First-principles data

compound & system & functional & remark & result \\
\hline
bare Cu(100) surface & reaction MoCl5 → MoCl4* + Cl* at a full inhibitor layer of (dimethylamino)trimethylsilane (bound by SiMe3(NMe2) → SiC5H14N* + ½ H2; 2.0 per nm²), less one molecule per cell,, supercell area of 1.01 nm² & r²SCAN+rVV10 & - & reacting Mo-Cl distance at the transition state 3.35 Å; reacting Cl-Cu distance at the transition state 2.27 Å \\
bare CoSi2(111), ending in a Si-Co-Si trilayer & reaction MoO2Cl2 → MoO2Cl* + Cl* at a full inhibitor layer of butanethiol (bound by BuSH → C4H9S* + H*; 3.6 per nm²), less one molecule per cell,, 1.10 nm² cell & r²SCAN+rVV10 & - & reacting Mo-Cl distance at the transition state 2.88 Å; reacting Mo-Si distance at the transition state 3.25 Å; reacting Cl-Si distance at the transition state 3.16 Å \\
bare Rh(111) surface & reaction MoO2Cl2 → MoO2Cl* + Cl* at a full inhibitor layer of aniline (bound by aniline → C6H6N* + ½ H2; 3.0 per nm²), less one molecule per cell,, supercell area of 0.99 nm² & r²SCAN+rVV10 & r2SCAN+rVV10's magnetism here may be an artefact & reacting Mo-Cl distance at the transition state 2.99 Å; reacting Cl-Rh distance at the transition state 2.34 Å \\